Calculated properties

1. Y3SeS2 (space group P-3m1), Sc substituting for Y (next to 6 S), 1 in 12: r2SCAN density of states within about 0.4 eV of the Fermi energy 0.477 states/eV per atom
2. YTaN2O (space group Pmc21), (010) surface, 18.4 Å film: HISS+SOC (remark: doubtful: it includes the strain energy of another functional's geometry) surface energy per unit area 0.99 J/m²
3. Ge2La3Ni2 (space group Immm), (010)-oriented surface, slab thickness = 8.6 Å: HSE06 density of states within about 0.2 eV of the Fermi energy 0.412 states/eV per atom
4. Cu6LaSi2 (space group P4/mmm): r2SCAN density of states within about 0.4 eV of the Fermi energy 0.349 states/eV per atom
5. CoCu4Pt2 (space group Immm), (100)-oriented surface, slab thickness = 5.3 Å: PBEsol surface energy per unit area 2.10 J/m²
6. La3TiAlS7 (space group P63), Br substituting for S (site 3 of 3), 1 in 14: r2SCAN (remark: doubtful) near-EF spin polarization 38.54 %
7. C2MoTa (space group P-3m1): PBEsol density of states within about 0.4 eV of the Fermi energy 0.567 states/eV per atom
8. Co12Ta3Ti (space group Immm): r2SCAN (remark: doubtful) formation energy from the elements -0.07 eV atom⁻¹